First-principles data

Calculations on a surface W atom (bonded to H and 10 W, and to Si of the adsorbate; 0.1 Å above the adsorbate-free surface's top heavy atom; one of 3 alike) beside reacted SiH4 (split into SiH3 (on W) and H (on W)) on clean (110) surface of tungsten (adsorbate coverage of 0.88 per nm²) with r2SCAN+rVV10 (remark: other products may be lower) yield a bond length W-H of 1.81 Å, a shortest bond length W-W of 2.71 Å, a longest bond length W-W of 3.23 Å and a bond length W-Si (to the adsorbate) of 2.49 Å.